DFT results

Q: What does HSE06 ΔSCF on r2SCAN geometries give for a hydrogen–vacancy defect pair (H_{i}–V_{Zn}) in zinc-blende ZnS (charge -1, atom: S with 1 H at 1.36 Å and 3 Zn at 2.38 to 2.39 Å, 1.4 Å from the defect) (remark: such values missed their lab check, which had only other elements)?
A: The S 2p BE shift vs. pristine crystal is 0.79 eV.

Q: What does HSE06 ΔSCF on r2SCAN geometries give for a scandium–sulfur defect pair (Sc_{Al}–S_{N}) in AlN (charge +1, atom: S with 3 Al at 2.20 Å and 1 Sc at 2.42 Å, part of the defect) (remark: such values missed their lab check, which had only other elements)?
A: The S 2p core-level shift with respect to S_N in the +1 charge state is -0.12 eV.

Q: What does PBEsol ΔSCF on r2SCAN geometries give for a hydrogen–titanium defect pair (H_{i}–Ti_{Mo}) in 2H-MoS2 (2H polytype, at the measured lattice, charge -1, atom: S with 1 Ti at 2.39 Å and 2 Mo at 2.41 Å, 2.4 Å from the defect) (remark: such values missed their lab check, which had only other elements)?
A: The S 2p BE shift vs. pristine crystal is -0.90 eV.